Computed values

bond-breaking step that turns adsorbed CH3C into adsorbed CH2C plus hydrogen adatom on Ni/Si-terminated NiSi(111) by RPBE//rev-vdW-DF2 (remark: not checked against measurements) => reaction energy (each species adsorbed separately) -0.15 eV
the reaction Al(CH3CH(CH2)CH3)2(CH2CHCH2)* → Al(CH3CH(CH2)CH3)2* + CH2CHCH2* on Al/Ni-terminated NiAl(110) by r2SCAN+rVV10//rev-vdW-DF2 (remark: this method puts whole depositions too far uphill) => reaction energy (each species adsorbed separately) -0.26 eV
clean Cu(111), reaction Et2S → C2H5S* + C2H5* (Et2S = diethyl sulfide), slab cell with a surface area of 0.88 nm² by r2SCAN+rVV10 (remark: not checked against measurements) => reaction energy (from the separated reactants to the adsorbed products, with the surface annealed) -1.25 eV
reaction Al(CH3CH(CH2)CH3)2(Cp)* → Al(CH3CH(CH2)CH3)2* + (Cp)* on Al-terminated θ-CuAl2(001) by RPBE//rev-vdW-DF2 (remark: this method puts whole depositions too far uphill) => reaction energy (each species adsorbed separately) -0.65 eV
CH3OH(a) → CH2OH(a) + H(a) on the Pt(111) facet by optB88-vdW//rev-vdW-DF2 (remark: not checked against measurements) => reaction energy (each species adsorbed separately) -0.17 eV
Cp(ads) → cyclo[CCHCHCHCH](ads) + H(ads) on the Ru(10-15) surface by r2SCAN+rVV10//rev-vdW-DF2 (remark: not checked against measurements) => reaction energy (each species adsorbed separately) -0.48 eV
surface reaction NH3_ads + I_ads → NH2_ads + HI_ads on Ru/Si-terminated CsCl-structure RuSi(110) by optB88-vdW//rev-vdW-DF2 (remark: not checked against measurements) => reaction energy (each species adsorbed separately) 1.66 eV
clean Mo(110), reaction GaCl3 → GaCl2* + Cl* at a full inhibitor layer of aniline (bound by aniline → C6H6N* + ½ H2; 2.6 per nm²), less one molecule per cell,, slab cell with a surface area of 1.54 nm² by r2SCAN+rVV10 (remark: not checked against measurements; other bonds change too) => reaction energy (from the separated reactants to the adsorbed products) -4.33 eV